{"formula": "monoclinic hafnium oxide", "case": "Si-Ti pair (Si(Hf)–Ti(Hf)), charge 0, C1 symmetry", "xc": "r²SCAN", "mean separation of the defect's silicon atom from 3 neighbouring oxygen atoms [Å]": 1.664, "net spin magnetic moment [Bohr magnetons]": 0}